Si2GeSn in R3m, no. 160, (11-20) surface plane, 8.2 Å film with H-terminated surfaces by PBE => EA 3.47 eV
hcp Rh in P63/mmc, (10-11) surface, 8.2 Å film by PBEsol => DOS within ~0.2 eV of EF 1.742 states/eV per atom
FeCoO4 in P2/m, no. 10 by PBE+D3(BJ) => net magnetic moment μ 0.50 Bohr magnetons per atom
BaSrNF in R3m, no. 160, (11-20) surface plane, 7.7 Å thick by HSE06@PBE => calculated band gap Eg 1.50 eV